formula & case & method & result \\
\hline
the transition state of the gas-phase protolysis RuF5 + (CH3)2NNH2 → Ru(CH3N(CH3)NH)F4 + HF & doublet path & ωB97X-D3(BJ) & interatomic distance R(H-F) of the incipient bond 1.29 Å; H–F Mayer bond order (forming bond) 0.35 \\
gas-phase reaction RhCl₃F₃ + HCl → RhCl₄F₂ + HF & - & ωB97X-D3(BJ) & interatomic distance R(H-F) of the newly created bond in the second product 0.93 Å; Mayer bond index for the H-F bond formed in the second product 0.97 \\